Crystal & Space group & Method & Remark & Highest-frequency Γ mode without LO–TO splitting [cm⁻¹] \\
\hline
rhombohedral RbSn$_2$As$_3$O$_{12}$ & #148 & MACE-MPA-0 (machine-learned potential) & without LO-TO splitting & 915 \\
cubic NbOs$_2$ & #227 & DFT (PBEsol) & without LO-TO splitting & 264 \\